Task: estimate the DD-RSH-CAM result for a lead-for-sodium substitution (site 1 of 2) in Li2Na2NpO5 [#8] (1 in every 8 substituted) (remark: doubtful).
Answer: calculated maximum bandgap in the neighbourhood of the Fermi energy 3.939 eV and calculated energy of the lowest unoccupied state relative to the highest occupied state 3.939 eV

Q: What does rVV10 give for the (100) surface of SrIr2Ge2 [I4/mmm] (8.4 Å film)?
A: The DOS within ~0.2 eV of EF is 0.397 states/eV per atom.

Q: What does BLYP give for a hafnium-for-zirconium substitution (7-fold site) in CoSi3Zr3 [#12] (1 in every 18 substituted)?
A: The DOS within ~0.4 eV of EF is 0.562 states/eV per atom.

Q: What does PBEsol give for Mn3Ge [Pm-3n]?
A: The mean atomic volume is 11 Å³ per atom.

Q: What does WC give for MgPbS2 [#12] (remark: doubtful: it includes the strain energy of another functional's geometry)?
A: The ΔHf is -1.0 eV atom⁻¹.

Q: What does r2SCAN give for Zr2N [P-3m1]?
A: The mean atomic volume is 16 Å³ per atom.

Q: What does PBEsol give for RuNiCu [P3m1]?
A: The DOS within ~0.4 eV of EF is 1.194 states/eV per atom.

Q: What does MACE-MPA-0 (machine-learned potential) give for HfMoNiTi [#216]?
A: The mean atomic volume is 16 Å³ per atom.

Q: What does r2SCAN give for Au substituting for Ag in SrAg2Al5 [Immm] (1 in 8)?
A: The lattice parameter a is 4.176 Å, the lattice constant b is 7.492 Å, the unit-cell parameter c is 10.11 Å, the average of the 7 shortest interatomic distances from the doping site is 2.646 Å and the volume change per atom is -0.236 %.

Q: What does HSE03 give for a (11-20)-oriented surface of CrHfN3Ti [#156] (thickness t = 7.7 Å) (remark: not the ground state; doubtful: the cells may be in different spin or electronic states, so their differences needn't come from the stated change)?
A: The total magnetic moment per atom is 0.5 μB/atom.

Q: What does PBEsol give for a neutral aluminum-on-silicon antisite (site 2 of 3) in AlCo3Si5 [#2] (36-atom host supercell, chemical potentials taken from the elemental phases)?
A: The defect formation enthalpy ΔHf is 0.4 eV.

Q: What does PBEsol give for Rh6Sn6SbS5 [P-1] (middle pair)?
A: The calculated energy of the lowest unoccupied state relative to the highest occupied state is 0.000 eV.

Q: What does PBEsol give for Li3O4Ta [#31]?
A: The bulk modulus K is 44 GPa.

Task: estimate the r2SCAN result for an iridium-for-gallium substitution in hexagonal GaInO3 [#194] (1 in every 6 substituted).
Answer: lattice parameter a 3.324 Å, unit-cell parameter c 12.05 Å, average of the 5 shortest interatomic distances from the doping site 2.045 Å and volume change per atom 1.496 %

Q: What does HSE06 give for AgAl4Ti3 [#10]?
A: The ΔHf is -0.3 eV atom⁻¹.

Task: estimate the PBEsol result for a (100)-oriented surface of AgMn2Pd6 [#12] (thickness t = 16.4 Å) (remark: not the ground state).
Answer: surface formation energy 1.9 J/m^2

Q: What does HSE06 give for a neutral Mg-on-Ga antisite (site 1 of 2) in MgGa2Se2Te2 [P1] (35-atom cell, from the pure elements) (remark: doubtful: it includes the strain energy of another functional's geometry)?
A: The defect formation enthalpy ΔHf is 0.3 eV.

Q: What does PET-OMAD-S (machine-learned potential) give for C6Nb5Si2Ta3 [#156]?
A: The bulk modulus K is 233 GPa.

Task: estimate the r2SCAN result for Tl4In3GaC6 [Pm].
Answer: mean atomic volume 18 Å³ per atom

Task: estimate the r2SCAN result for a strontium-for-lanthanum substitution (3-fold site) in La5Pt2Sn [#69] (1 in every 20 substituted).
Answer: ΔE_sub 0.3 eV

Task: estimate the PBEsol result for Co3Mg4RhSi2 [#38].
Answer: ΔHf -0.3 eV atom⁻¹

Q: What does PBEsol give for a titanium-for-vanadium substitution in AgO4SrV [#11] (1 in every 4 substituted)?
A: The calculated maximum bandgap in the neighbourhood of the Fermi energy is 2.261 eV and the calculated energy of the lowest unoccupied state relative to the highest occupied state is 0.084 eV.

Task: estimate the LDA result for a (10-10)-oriented surface of InLa6Sn2 [#189] (thickness t = 7.5 Å).
Answer: DOS within ~0.2 eV of EF 1.536 states/eV per atom

Task: estimate the r2SCAN result for AgAu2CuIn [#160].
Answer: mean atomic volume 17 Å³ per atom